Simulation summary

- IrSi3P3 in P21, No. 4: HSE06 + SOC undoped conductivity over relaxation time (best conducting, 900 K) 9.4e-05 ×10¹⁸ per Ω m s, undoped conductivity over relaxation time (second, 900 K) 4e-05 ×10¹⁸ per Ω m s, undoped conductivity over relaxation time (third, 900 K) 1.7e-05 ×10¹⁸ per Ω m s
- monolayer BiOI contacted by Pb(100): r2SCAN+rVV10 with HSE06 band edges (remark: this method failed a lab check: a barrier's change between two contacts, against spectra) electron barrier -0.51 eV
- MgV2O6 in C2/m: r2SCAN meta-GGA hole polaron mass 20 m_e
- Ba2IrGa2 in R-3m: r2SCAN+rVV10 electrons per atom (filled shells, Ga 4p) 2.4, band centre from the Fermi level (filled shells, Ga 4p) -3.05 eV
- ScNbO4 in Pnc2, No. 30, Nb(Sc) defect, in the growth regime where the defect forms most readily: r2SCAN with HSE06 band edges formation energy with Fermi level at valence band top (charge +2) -7.40 eV, formation energy with Fermi level at valence band top (charge +1) -3.52 eV, formation energy with Fermi level at valence band top (charge 0) 0.78 eV, formation energy with Fermi level at valence band top (charge -1) 5.19 eV, formation energy with Fermi level at valence band top (charge -2) 9.72 eV
- ScP3O9 in Cc, No. 9, evaluated at temperature T = 300 K: r2SCAN meta-GGA lattice thermal conductivity within one 100 nm grain (a) 1.9 W/(m K), lattice thermal conductivity within one 100 nm grain (b) 1.7 W/(m K), lattice thermal conductivity within one 100 nm grain (c) 1.9 W/(m K)
- Hf7ZrO16 in P1, No. 1, Nb(Zr) defect, in the growth regime where the defect forms most readily: r2SCAN with HSE06 band edges formation energy with Fermi level in mid gap -0.44 eV
- In0.375Al0.625N/Al0.25Ga0.75N on ZnO(0001): HSE06 + SOC (remark: this method failed a lab check: barrier for holes) hole barrier from the first layer into the second -0.075 eV
- Zn0.5Mn0.5S in F-43m, No. 216, random mixed crystal: r2SCAN meta-GGA net spin moment 0.00 μB/atom
- carbon nitride imide (C2HN3), evaluated at temperature T = 300 K: r2SCAN meta-GGA lattice thermal conductivity within one 100 nm grain (a) 52 W/(m K), lattice thermal conductivity within one 100 nm grain (c) 63 W/(m K)
- Ca4SiN4 in P21/c, No. 14, mobile electrons: HSE06 + SOC Seebeck coefficient at 300 K (doping 1e+21 per cm³) -18 μV/K
- NiMn2O4 in Imma: r2SCAN meta-GGA Curie Weiss temperature -248 K [lab value: NiMn2O4 (Fd-3m): Curie-Weiss temperature -392 K]
- LaPtCuSn2 in P4/nmm, No. 129: r2SCAN meta-GGA field gradient Vzz (Pt) -4.42 ×10²¹ V/m², field gradient's asymmetry (Pt) 0.00
- CrRuIrAl in F-43m, No. 216: r2SCAN meta-GGA magnon bandwidth 35 meV
- a-Si0.4N0.4O0.2, Ba(Si) defect, mean of the individual site values: r2SCAN meta-GGA (remark: the same calculation in HSE06 failed its lab check in oxides; a learned potential made the glass) transition level above valence band (0/-2) 0.97 eV
- Cd2SiAs4 in Pnma, No. 62, O(As) defect, 4c (0.1, 0.25, 0.96): HSE06 hybrid DFT transition level above valence band (+1/-1) 0.30 eV, transition level below conduction band (+1/-1) 0.47 eV
- CsAuSnSe3 in C2/m, No. 12: r2SCAN+rVV10 quadrupole coupling size (Au) 684 MHz, highest NQR line (Au) 343 MHz
- SrAu2ZnSi in I-4m2, No. 119: r2SCAN meta-GGA quadrupole coupling size (Au) 241 MHz, highest NQR line (Au) 132 MHz
- Cr2MnCo in Pmmm, No. 47: r2SCAN + SOC magnetic anisotropy constant 0.18 MJ/m³, magnetic anisotropy energy 0.014 meV per magnetic atom, magnetic anisotropy field 0.48 T, magnetic hardness parameter 0.50, bound on the energy product 184 kJ/m³
- VRuIr2 in P4/mmm, No. 123, 193Ir Mössbauer resonance: r2SCAN meta-GGA quadrupole splitting (Ir) -0.56 mm/s, field gradient Vzz (Ir) -3.43 ×10²¹ V/m², field gradient's asymmetry (Ir) 0.61
- Ag2HgIrF8 in P2/m, 193Ir Mössbauer spectrum: r2SCAN meta-GGA quadrupole splitting (Ir) -6.40 mm/s, field gradient Vzz (Ir) -41.0 ×10²¹ V/m², field gradient's asymmetry (Ir) 0.28
- La2O2(O2) in C2/m, No. 12, evaluated at temperature T = 300 K: r2SCAN meta-GGA median free path (heat carriers) 16 nm, median lifetime (heat carriers) 6.1 ps
- Rb2USe2Br2 in I4/mmm: r2SCAN+rVV10 mean Bader charge (Rb) 0.85 e, mean Bader charge (U) 2.04 e, mean Bader charge (Se) -1.11 e, mean Bader charge (Br) -0.76 e
- olivine-type Ca2SiS4: r2SCAN meta-GGA electron polaron mass 2.0 m_e